Q: What does r2SCAN with HSE06 band edges give for Ru_Sc in ordered Sc0.125Al0.875N (Cm, monoclinic) (an ordered alloy) (remark: such peaks were too low in GaN)?
A: The PL peak position for radiative hole capture by the 0 charge state is 2.53 eV.

Q: What does r2SCAN+rVV10 give for the reaction [C2H3O2]* + Hf(MeCp)2Me2 → Me* + [C2H3O2]Hf(MeCp)2Me (Hf(MeCp)2Me2 = dimethylbis(methylcyclopentadienyl)hafnium) at a full inhibitor layer of acetic acid (bound by AcOH + OH* → C2H3O2* + H2O; 3.4 per nm²) on amorphous SiO2 with 4.1 OH per nm² (1.45 nm² cell) (remark: an unconfirmed saddle; one patch of a glass that a learned potential made; the slab has a lower form)?
A: The reacting Hf···O separation at the transition state is 2.35 angstrom, the reacting C···Si separation at the transition state is 1.87 angstrom, the reacting Hf···C separation at the transition state is 2.67 angstrom and the reacting O···Si separation at the transition state is 2.21 angstrom.

Task: estimate the optB88-vdW//rev-vdW-DF2 result for SiCl2SiCl3 on the mixed nickel/silicon-terminated NiSi (111) surface (remark: the same calculation in rev-vdW-DF2 missed its lab check).
Answer: formation energy referenced to gas-phase HCl, SiH4 and H2 -5.59 eV

Task: estimate the optB88-vdW//rev-vdW-DF2 result for cyclo[C(CHCH2)CCCHCH]_ad + O_ad → cyclo[C(CHCH)CCCHCH]_ad + OH_ad on the (10-15) surface of Ru (remark: not checked against measurements).
Answer: ΔE_rxn (species adsorbed separately) 0.34 eV

Q: What does r2SCAN+rVV10 give for a polar o-phase (Pca21) Hf0.5Zr0.5O2 (111) layer between two grounded V (111) contacts (6 cation planes thick, ordered alloy, bcc V strained to fit the film, abrupt single-domain model, polarization counted from cubic fluorite, at the interface that the polarization points away from) (remark: not checked against measurements; an electrode reconstructed)?
A: The interlayer spacing between the last cation layer of the film and the first electrode layer is 2.39 angstrom, the intralayer buckling of the electrode's 1st layer is 0.30 angstrom, the net charge of the nearer electrode half by Bader partitioning, normalised to interface area is 3.19 e/nm², the average Bader charge per O atom in the film's outermost O layer is -1.35 e and the maximum vertical offset Δz of the film's O from its outermost cations (positive toward the electrode) is 1.30 angstrom.

Task: estimate the rev-vdW-DF2//r2SCAN+rVV10 result for the reaction Hf* + 4 F* + 3 Hhfac(g) → Hf vacancy + HfF(hfac)3(g) + 3 HF(g) at a top Hf atom (originally bonded to 6 F) on HfF4(100) (1.52 nm² cell) (remark: r2SCAN+rVV10 missed its lab check on which materials etch).
Answer: overall reaction energy per atom removed 2.44 eV

Task: estimate the rev-vdW-DF2 result for SiH3 overlayer on δ-Ni2Si(100) with Ni termination (Miller indices for b < a < c) (1.05 nm² cell) (remark: not checked against measurements; at best metastable in rev-vdW-DF2).
Answer: average formation energy per adsorbate at a coverage of 6.7 nm⁻², relative to gas-phase SiH4 and H2 -0.92 eV

Q: What does rev-vdW-DF2//r2SCAN+rVV10 give for the etch step (*N)2(*NH)GeF + HCl(g) → (*N)2GeClF···*NH2 (HCl adding across the Ge-N back bond (to *NH); Ge in place of the reacting Si atom) on β-Si3N4(0001) with surface group densities of 6.0 nm⁻² for NH2 and 6.0 nm⁻² for NH (1.50 nm² cell) (remark: r2SCAN+rVV10 missed its lab check on barriers; a higher saddle may lie on the way; a proton is already shared or passed in the adsorbed state)?
A: The reaction barrier measured from the adsorbed initial state is 1.20 eV.

Task: estimate the r2SCAN with spin–orbit coupling result for hcp Cd (r2SCAN structure).
Answer: ρλ along the a axis at constant λ 12.4 ×10⁻¹⁶ Ω m², ρ₀λ product along c (constant mean free path approximation) 12.6 ×10⁻¹⁶ Ω m² and ρ_0λ from the directionally averaged conductivity in the constant-mean-free-path approximation 12.5 ×10⁻¹⁶ Ω m²

Q: What does ωB97M-V//ωB97X-D3(BJ) give for gaseous CH3CHCF3 (remark: not checked against measurements)?
A: The EA_adiab is 1.16 eV.

Q: What does HSE06-D3(BJ)//r2SCAN+rVV10 give for an inhibitor layer of (dimethylamino)trimethylsilane (bound by SiMe3(NMe2) + H* → SiC3H9* + C2H7N) on amorphous Al2O3 with 7.2 OH/nm² (1.11 nm² cell) (remark: r2SCAN+rVV10 missed its lab check on layers' densities and losses; one patch of a glass that a learned potential made; the slab has a lower form)?
A: The coverage at saturation, defined by site exhaustion or by further molecules gaining over 0.5 eV less than the first is 2.7 molecules per nm².

Q: What does RPA@PBEsol//r2SCAN+rVV10 give for SiMe3(OMe) adsorbed on bare Mo(110) (coverage 0.89 per nm², intact) (remark: not checked against measurements)?
A: The E_slab+ads − E_slab − E_ads,free is -0.64 eV.